At the r2SCAN on HSE06 geometries level, a Si–vacancy defect pair (Si_{Al}–V_{Al}) in 2H-aluminum nitride (0 charge state, S = 1, near-C1 symmetry) shows a combined contribution of all aluminum atoms to the net spin magnetisation of 0.01 electrons, a combined contribution of all nitrogen atoms to the net spin magnetisation of 1.99 electrons and a combined contribution of all silicon atoms to the net spin magnetisation of 0.00 electrons. At the PBEsol on HSE06 geometries level, an Os dopant on an Al site in corundum (alumina) (charge state 0, total spin 1/2, approximate point group C3) shows a combined contribution of all aluminum atoms to the net spin magnetisation of 0.02 electrons, a combined contribution of all oxygen atoms to the net spin magnetisation of 0.25 electrons and a combined contribution of all osmium atoms to the net spin magnetisation of 0.73 electrons.